First-principles data

1. ordered Ba0.5Ca0.5ClF (space group P4mm): r2SCAN+rVV10 E_form -3.60 eV/atom